First-principles data

Q: What does LAK on r2SCAN geometries give for an In atom (neighbours O at 2.06, 2.09, 2.28, 2.37 and 2.39 Å; H at 1.91 Å; nearest metal Zn at 3.15 Å; 1.91 Å from the defect) at an O vacancy holding one H (charge +1; as H on metal; the missing O was bonded to 2 In and 1 Zn; nearest metals In at 2.1 Å, In at 2.1 Å, Zn at 2.7 Å, Zn at 3.6 Å and Zn at 3.6 Å) in amorphous InGaZnO4 of low density (5.53 g/cm³) (remark: such values missed their lab check, which had only other elements; a learned potential made the glass; the sign means little, as η is near 1)?
A: The C_Q(¹¹⁵In) is -237 MHz and the EFG asymmetry parameter η is 0.98.

Q: What does LAK on r2SCAN geometries give for an In atom (bonded to 5 O; to 6 O without the defect; 2.38 Å from the defect) at an O vacancy (charge +2; the missing O was bonded to 2 In and 1 Zn; nearest metals Zn at 2.1 Å, In at 2.4 Å, In at 2.4 Å, Zn at 3.0 Å and In at 3.3 Å) in amorphous indium gallium zinc oxide with an atomic ratio of In:Ga:Zn = 5:1:6 (remark: such values missed their lab check, which had only other elements; a learned potential made the glass; includes a lasting rearrangement of the glass)?
A: The C_Q(¹¹⁵In) is -283 MHz.

Task: estimate the LAK on r2SCAN geometries result for an In atom (bonded to 5 O; to 6 O without the defect; 2.56 Å from the defect) at an O vacancy holding two H (charge +2; as one H on metal and a hydroxyl; the missing O was bonded to 3 In and 1 Zn; nearest metals In at 2.0 Å, In at 2.5 Å, In at 2.6 Å, Zn at 2.6 Å and In at 3.6 Å) in amorphous indium gallium zinc oxide with an atomic ratio of In:Ga:Zn = 5:1:3 (remark: such values missed their lab check, which had only other elements; a learned potential made the glass).
Answer: C_Q(¹¹⁵In) -94 MHz

Task: estimate the HSE06 on r2SCAN geometries result for an In atom (neighbours O at 2.08, 2.14, 2.26, 2.33 and 2.41 Å; H at 1.78 Å; nearest metal Ga at 2.92 Å; 1.78 Å from the defect) at interstitial H (charge -1; as H on metal; nearest metals In at 1.8 Å, Ga at 2.1 Å, In at 2.3 Å, Ga at 3.3 Å and In at 3.4 Å) in amorphous indium-gallium oxide (1:1 In:Ga) (remark: such values missed their lab check, which had only other elements; a learned potential made the glass; usually not the lowest form at this charge).
Answer: C_Q(¹¹⁵In) 345 MHz and EFG asymmetry parameter η 0.53

Task: estimate the HSE06 on r2SCAN geometries result for an In atom (bonded to 5 O at 2.05 to 2.19 Å) in amorphous In-Ga-Zn oxide (In:Ga:Zn = 3:1:1) (defect-free, quenched sample 4) (remark: such values missed their lab check, which had only other elements; a learned potential made the glass).
Answer: C_Q(¹¹⁵In) 345 MHz

Task: estimate the r2SCAN with semicore states result for an In atom (bonded to 5 O at 2.09 to 2.18 Å) in amorphous In-Ga-Zn oxide (In:Ga:Zn = 4:2:3) (defect-free, quenched sample 1) (remark: such values missed their lab check, which had only other elements; a learned potential made the glass).
Answer: C_Q(¹¹⁵In) 228 MHz

Task: estimate the LAK on r2SCAN geometries result for an In atom (bonded to 6 O at 2.07 to 2.58 Å) in amorphous indium gallium zinc oxide with an atomic ratio of In:Ga:Zn = 3:1:2 (defect-free, melt-quenched sample 6) (remark: such values missed their lab check, which had only other elements; a learned potential made the glass).
Answer: C_Q(¹¹⁵In) 357 MHz

Q: What does LAK on r2SCAN geometries give for an In atom (bonded to 6 O at 2.08 to 2.33 Å) in amorphous In-Zn oxide (In:Zn = 5:1) (defect-free, quenched sample 1) (remark: such values missed their lab check, which had only other elements; a learned potential made the glass)?
A: The C_Q(¹¹⁵In) is 174 MHz.

Task: estimate the r2SCAN with semicore states result for an In atom (bonded to 5 O at 2.08 to 2.24 Å) in amorphous In-Ga-Zn oxide (In:Ga:Zn = 2:1:1) (defect-free, quenched sample 4) (remark: such values missed their lab check, which had only other elements; a learned potential made the glass).
Answer: C_Q(¹¹⁵In) 401 MHz

Q: What does r²SCAN give for an In atom (bonded to 5 O and 1 H; to 5 O without the defect; 1.94 Å from the defect) at interstitial H (charge -1; as H on metal; nearest metals In at 1.8 Å, In at 2.0 Å, In at 2.9 Å, Zn at 3.0 Å and Zn at 3.0 Å) in amorphous indium gallium zinc oxide with an atomic ratio of In:Ga:Zn = 1:1:2 (remark: such values missed their lab check, which had only other elements; a learned potential made the glass; usually not the lowest form at this charge; includes a lasting rearrangement of the glass)?
A: The C_Q(¹¹⁵In) is 178 MHz and the EFG asymmetry parameter η is 0.13.

Task: estimate the r²SCAN result for an In atom (bonded to 6 O; 3.90 Å from the defect) at interstitial H (charge +1; as a hydroxyl; nearest metals Ga at 2.4 Å, Ga at 2.5 Å, Ga at 2.5 Å, Ga at 2.7 Å and In at 3.2 Å) in amorphous indium gallium zinc oxide with an atomic ratio of In:Ga:Zn = 1:3:2 (remark: such values missed their lab check, which had only other elements; a learned potential made the glass).
Answer: C_Q(¹¹⁵In) -259 MHz and EFG asymmetry parameter η 0.73

Q: What does LAK on r2SCAN geometries give for an In atom (neighbours O at 2.15, 2.16, 2.19, 2.20, 2.24 and 2.54 Å; nearest metal Zn at 3.18 Å; 3.71 Å from the defect) at interstitial H (charge +1; as a hydroxyl; nearest metals In at 2.5 Å, In at 2.7 Å, In at 2.7 Å, Zn at 2.8 Å and Zn at 2.9 Å) in amorphous indium-zinc oxide (1:1 In:Zn) (remark: such values missed their lab check, which had only other elements; a learned potential made the glass; includes a lasting rearrangement of the glass)?
A: The C_Q(¹¹⁵In) is 127 MHz and the EFG asymmetry parameter η is 0.20.

Q: What does HSE06 on r2SCAN geometries give for an In atom (bonded to 5 O; 3.25 Å from the defect) at an O vacancy (charge 0; the missing O was bonded to 3 In; nearest metals In at 1.8 Å, In at 1.9 Å, In at 2.5 Å, In at 3.2 Å and Zn at 3.5 Å) in amorphous indium gallium zinc oxide with an atomic ratio of In:Ga:Zn = 2:1:2 (remark: such values missed their lab check, which had only other elements; a learned potential made the glass)?
A: The C_Q(¹¹⁵In) is 188 MHz.

Task: estimate the LAK on r2SCAN geometries result for an In atom (bonded to 6 O; 3.92 Å from the defect) at interstitial H (charge -1; as H on metal; nearest metals Zn at 1.6 Å, Zn at 1.9 Å, Zn at 2.1 Å, Zn at 2.3 Å and Zn at 3.0 Å) in amorphous indium gallium zinc oxide with an atomic ratio of In:Ga:Zn = 2:1:3 (remark: such values missed their lab check, which had only other elements; a learned potential made the glass; usually not the lowest form at this charge).
Answer: C_Q(¹¹⁵In) -127 MHz

Q: What does LAK on r2SCAN geometries give for an In atom (bonded to 4 O; 3.60 Å from the defect) at an O vacancy (charge 0; the missing O was bonded to 1 In and 2 Ga; nearest metals Ga at 1.4 Å, In at 1.9 Å, Ga at 2.0 Å, In at 3.5 Å and In at 3.6 Å) in amorphous indium gallium zinc oxide with an atomic ratio of In:Ga:Zn = 4:1:1 (remark: such values missed their lab check, which had only other elements; a learned potential made the glass)?
A: The C_Q(¹¹⁵In) is -157 MHz.

Task: estimate the LAK on r2SCAN geometries result for an In atom (bonded to 6 O; 3.35 Å from the defect) at interstitial H (charge -1; as H on metal; nearest metals In at 1.9 Å, In at 2.0 Å, Ga at 2.8 Å, Ga at 3.0 Å and In at 3.3 Å) in amorphous In-Ga-Zn oxide (In:Ga:Zn = 2:2:1) (remark: such values missed their lab check, which had only other elements; a learned potential made the glass; usually not the lowest form at this charge).
Answer: C_Q(¹¹⁵In) 115 MHz

Task: estimate the LAK on r2SCAN geometries result for an In atom (with a share of the trapped electrons; neighbours O at 2.09, 2.22, 2.28 and 2.34 Å; nearest metal In at 2.88 Å; 2.95 Å from the defect) at interstitial H (charge -1; as a hydroxyl; nearest metals Zn at 2.3 Å, Zn at 2.3 Å, Zn at 2.4 Å, Zn at 2.5 Å and Zn at 2.7 Å) in amorphous indium-zinc oxide (1:3 In:Zn) (remark: such values missed their lab check, which had only other elements; a learned potential made the glass; it may ionize in a larger cell; metals trap two of the electrons, and in HSE06 such forms are almost never as stable as charge +1; includes a lasting rearrangement of the glass).
Answer: C_Q(¹¹⁵In) -317 MHz and EFG asymmetry parameter η 0.48

Task: estimate the HSE06 on r2SCAN geometries result for an In atom (bonded to 6 O at 2.04 to 2.29 Å) in amorphous indium-gallium oxide (3:1 In:Ga) (defect-free, melt-quenched sample 1) (remark: such values missed their lab check, which had only other elements; a learned potential made the glass).
Answer: C_Q(¹¹⁵In) -218 MHz

Task: estimate the LAK on r2SCAN geometries result for an In atom (bonded to 6 O at 2.12 to 2.40 Å) in In2O3 in the amorphous phase (defect-free, melt-quenched sample 1) (remark: such values missed their lab check, which had only other elements; a learned potential made the glass).
Answer: C_Q(¹¹⁵In) -180 MHz

Task: estimate the HSE06 on r2SCAN geometries result for an In atom (neighbours O at 2.04, 2.13, 2.25 and 2.40 Å; H at 1.78 Å; nearest metal Ga at 3.05 Å; 1.78 Å from the defect) at interstitial H (charge -1; as H on metal; nearest metals In at 1.8 Å, In at 2.6 Å, In at 3.2 Å, In at 3.4 Å and Ga at 3.4 Å) in amorphous indium gallium zinc oxide with an atomic ratio of In:Ga:Zn = 1:2:1 (remark: such values missed their lab check, which had only other elements; a learned potential made the glass; usually not the lowest form at this charge).
Answer: C_Q(¹¹⁵In) -338 MHz and EFG asymmetry parameter η 0.48

Task: estimate the LAK on r2SCAN geometries result for an In atom (bonded to 6 O at 2.11 to 2.28 Å) in amorphous In-Zn oxide (In:Zn = 2:1) (defect-free, quenched sample 2) (remark: such values missed their lab check, which had only other elements; a learned potential made the glass).
Answer: C_Q(¹¹⁵In) 66 MHz

Task: estimate the LAK on r2SCAN geometries result for an In atom (bonded to 5 O; 2.34 Å from the defect) at an O vacancy (charge +2; the missing O was bonded to 2 In and 1 Zn; nearest metals In at 2.3 Å, In at 2.6 Å, Zn at 2.8 Å, Ga at 2.9 Å and Ga at 3.4 Å) in amorphous indium gallium zinc oxide with an atomic ratio of In:Ga:Zn = 3:2:1 (remark: such values missed their lab check, which had only other elements; a learned potential made the glass).
Answer: C_Q(¹¹⁵In) 210 MHz

Q: What does HSE06 on r2SCAN geometries give for an In atom (bonded to 6 O; 3.39 Å from the defect) at interstitial H (charge -1; as H on metal; nearest metals Zn at 1.7 Å, In at 1.8 Å, In at 2.7 Å, Zn at 3.3 Å and In at 3.4 Å) in amorphous indium gallium zinc oxide with an atomic ratio of In:Ga:Zn = 1:3:6 (remark: such values missed their lab check, which had only other elements; a learned potential made the glass; usually not the lowest form at this charge)?
A: The C_Q(¹¹⁵In) is -227 MHz.

Task: estimate the r2SCAN with semicore states result for an In atom (bonded to 6 O at 2.07 to 2.58 Å) in amorphous indium gallium zinc oxide with an atomic ratio of In:Ga:Zn = 10:1:1 (defect-free, melt-quenched sample 3) (remark: such values missed their lab check, which had only other elements; a learned potential made the glass).
Answer: C_Q(¹¹⁵In) 205 MHz